When monoclinic Li3CeBi2S6 (#12) is calculated with r2SCAN, the E_VBM − E_VBM(opposite spin) is 1.28 eV and the width of the fully spin-polarized energy window above the CBM is 0.22 eV. When triclinic FrAmW2O8 (#2) is calculated with r2SCAN+U, the E_VBM − E_VBM(opposite spin) is 1.71 eV and the width of the fully spin-polarized energy window above the CBM is 1.83 eV. We ran r2SCAN+rVV10 on triclinic C26H24Br2CoN4O8 (#2) and found that its E_VBM − E_VBM(opposite spin) is 0.21 eV and its width of the fully spin-polarized energy window above the CBM is 0.01 eV. When Cs3RhF7 (P4/mbm) is calculated with r2SCAN, the E_VBM − E_VBM(opposite spin) is 0.25 eV and the width of the fully spin-polarized energy window above the CBM is 2.42 eV. When triclinic C24H40CoN2Si2 (#2) is calculated with r2SCAN+rVV10, the E_VBM − E_VBM(opposite spin) is 1.21 eV and the width of the fully spin-polarized energy window above the CBM is 0.54 eV. We ran r2SCAN on tetragonal SrEuH2Br2 (#99) and found that its E_VBM − E_VBM(opposite spin) is 3.01 eV and its width of the fully spin-polarized energy window above the CBM is 0.20 eV. When rhombohedral La3PuO6 (#148) is calculated with r2SCAN+U, the E_VBM − E_VBM(opposite spin) is 3.10 eV and the width of the fully spin-polarized energy window above the CBM is 0.14 eV. When Ni-lizardite (Ni3Si2O5(OH)4) is calculated with r2SCAN+U+rVV10, the E_VBM − E_VBM(opposite spin) is 0.93 eV and the width of the fully spin-polarized energy window above the CBM is 0.09 eV.